{"formula": "clean (-111) face of HfO2 in the monoclinic phase", "case": "surface O atom (bonded to 2 Hf, and to Hf of the adsorbate; 0.1 Å above the adsorbate-free surface's top heavy atom) beside intact adsorbed HfI4, adsorption density 0.76 nm⁻²", "xc": "r²SCAN ΔSCF on r²SCAN+rVV10 geometries", "remark": "its lab check passed, but had no case like this", "EB(O 1s) (adsorbate-free surface E_vac = 0, calibrated to one experimental line) [eV]": 535.56, "O 1s core-level shift with respect to the substrate line [eV]": 0.08, "initial-state component of the O 1s binding energy shift with respect to the substrate line [eV]": 0.17, "relaxation contribution to the O 1s chemical shift with respect to the substrate peak [eV]": -0.09}
{"formula": "(101)-oriented α-cristobalite SiO2 with a single-silanol surface concentration of 4.9 × 10¹⁴ cm⁻²", "case": "O atom (in C4H9O2Sb; bonded to C and Sb; accepting an H bond from O; one of 2 alike) of the adsorbed product of the step O-Sb(OEt)2* + H → O-Sb(OEt)(OCHMe)* + H2 (earlier: Sb(OEt)3 binds at O-H and loses OEt as EtOH), adsorption density 0.61 nm⁻²", "xc": "r²SCAN ΔSCF on r²SCAN+rVV10 geometries", "remark": "its lab check passed, but had no case like this; the product may have lower forms; less sure, as electrons probably drifted into a level that the hole pulls down", "EB(O 1s) (adsorbate-free surface E_vac = 0, calibrated to one experimental line) [eV]": 537.16, "O 1s core-level shift with respect to the substrate line [eV]": -0.81, "relaxation contribution to the O 1s chemical shift with respect to the substrate peak [eV]": -0.76}
{"formula": "bare a-Al2O3", "case": "O atom (in C5H7O2; bonded to C, and to Al of the surface; one of 2 alike) of reacted acetylacetone (enol) (split into C5H7O2 (on Al) and H (on O)), adsorption density 0.90 nm⁻²", "xc": "r²SCAN ΔSCF on r²SCAN+rVV10 geometries", "remark": "one small patch, and a learned potential made the glass; other products may be lower", "EB(O 1s) (adsorbate-free surface E_vac = 0, calibrated to one experimental line) [eV]": 538.27, "O 1s core-level shift with respect to the substrate line [eV]": 1.40, "initial-state component of the O 1s binding energy shift with respect to the substrate line [eV]": 1.26, "relaxation contribution to the O 1s chemical shift with respect to the substrate peak [eV]": 0.14}
{"formula": "hydroxylated wz-ZnO(0001) (5.6 μ-OH nm⁻²)", "case": "surface O atom (bonded to H and 2 Zn; accepting an H bond from O; 0.1 Å above the adsorbate-free surface's top heavy atom; one of 2 alike) beside intact adsorbed HfCp(NMe2)3, adsorption density 0.92 nm⁻²", "xc": "PBEsol ΔSCF on r²SCAN+rVV10 geometries", "remark": "its lab check passed, but had no case like this; the slab has an unscreened polarization field; partly dissociated, with a bond stretched by over 18%; the slab's own field lowers the top's lines by roughly 0.2 eV against the substrate's; a bond of the surface opens; less sure, as electrons probably drifted into a level that the hole pulls down", "EB(O 1s) (adsorbate-free surface E_vac = 0, calibrated to one experimental line) [eV]": 534.53, "O 1s core-level shift with respect to the substrate line [eV]": 1.00}